Simulation summary

crystal, space group, functional, volume [Å³ per atom]
Li2MgSe4Si, Pna2_1, r2SCAN+rVV10, 23.5